harmonic transition-state theory on rev-vdW-DF2 gives H atom transfer from adsorbed CH3OH to the Al-terminated θ-CuAl2(001) surface, leaving CH3O* (remark: this method missed its lab check on barriers) a log₁₀ of the forward rate constant kf (s⁻¹) at 200 °C of 11.3, a log₁₀ of the forward rate constant kf (s⁻¹) at 300 °C of 11.6, a log₁₀ of the forward rate constant kf (s⁻¹) at 400 °C of 11.8, a log10(k_rev/s⁻¹) at 300 °C, per site at unit coverages of 2.2 and a log10 of the reaction probability per gas-surface collision at 300 °C of 0.0.
LAK on r²SCAN geometries predicts that a Ga atom (bonded to 5 O; to 4 O without the defect; 3.58 Å from the defect) at interstitial H (charge -1; as H on metal; nearest metals Ga at 1.5 Å, Ga at 2.9 Å, Ga at 2.9 Å, Ga at 3.0 Å and Ga at 3.0 Å) in glassy Ga2O3 (remark: such values missed their lab check; a learned potential made the glass; usually not the lowest form at this charge; includes a lasting rearrangement of the glass; the sign means little, as η is near 1) has a nuclear quadrupole coupling constant C_Q of ⁷¹Ga of 17.7 MHz.
scalar-relativistic CCSD(T) gives a two-atom system of uncharged Ti and Pb in free space (lowest electronic state found, relative to the separate atoms) (remark: not checked against measurements; lacks spin-orbit coupling, which matters here) an interatomic potential at 1.8 Å of 7.279 eV, an interatomic potential at 2 Å of 2.265 eV and an interatomic potential at 2.2 Å of 0.514 eV.
B3LYP-D4/C-PCM gives the intermediate in the aqueous cleavage of the Si-N bond of Si(NHSiH3)3-NH2 (a cluster model of silicon nitride) by two HF (3 further explicit waters, etchant at 1 mol/L, its parts already together, associative path; at this point: adduct) a d(Si–N) for the bond to the leaving group of 1.991 angstrom, a Si–F distance to the incoming group of 1.745 angstrom and a ∠(new ligand–central atom–leaving group) of 180 °.